First-principles data

monoclinic Bi3SbIn4O12 (Pm, no. 6) by GGA-PBEsol → static dielectric constant ε0 72.1